First-principles data

At the rev-vdW-DF2 level, Ru(Me-amd)2(CO)2 adsorbed on Ru(0001) precovered with 10.1 H per nm² (1.59 nm² cell, Me-amd: N,N'-dimethylacetamidinate) (remark: the search may have missed a lower arrangement of the layer) shows a shortest bond from adsorbate Ru to surface Ru of 2.72 Å, a shortest bond from adsorbate N to surface Ru of 2.18 Å, a shortest bond from adsorbate C to surface Ru of 2.06 Å, a shortest bond from adsorbate O to surface Ru of 2.16 Å, a longest Ru-N bond length within the adsorbate of 2.26 Å and a longest C-N bond length within the adsorbate of 1.48 Å.